Mo(CO)6 adsorbed on Mo(321)
functional: rev-vdW-DF2
remark: some starts fell apart, so it may be short-lived
shortest bond between an Mo atom of the adsorbate and an Mo atom of the surface: 2.89 Å
shortest interfacial C–Mo bond, adsorbate C to surface Mo: 2.13 Å
shortest interfacial O–Mo bond, adsorbate O to surface Mo: 2.12 Å
longest intra-adsorbate Mo-C bond length: 2.30 Å
longest intra-adsorbate C-O bond length: 1.43 Å